Q: What does r²SCAN give for CsKLiGaF6 (space group R-3m)?
A: The calculated band gap is 7.3 eV.

Task: estimate the r2SCAN+rVV10 result for rock salt CsH (space group Fm-3m, #225).
Answer: calculated band gap 2.5 eV
Experiment gives it a band gap of 4.4 eV (at zero pressure).

Q: What does r²SCAN give for BaHg (space group Pm-3m, #221)?
A: The calculated band gap is 0.0 eV.
When BaHg (Pm-3m) is measured, the band gap is 0 eV (CsCl type, a metal, no gap).

Q: What does HSE give for SiBr2 (space group Pnma, #62)?
A: The calculated band gap is 2.5 eV.